Simulation summary

When BiNbLi2O6 (#148) (-3% (11-20) biaxial strain) is calculated with GGA-PBEsol (remark: without LO-TO splitting), the top optical phonon is 784 cm-1. When a sheet of ZrTiSe4 (+1.6% biaxial strain in its plane) is calculated with GGA-PBE (remark: without LO-TO splitting), the top optical phonon is 264 cm-1. When K2SbNbO6 (#225) is calculated with GGA-PBEsol (remark: without LO-TO splitting), the top optical phonon is 853 cm-1. When La2Rb3P3 (#166) is calculated with PET-OMAD-S (machine-learned potential) (remark: without LO-TO splitting), the top optical phonon is 364 cm-1.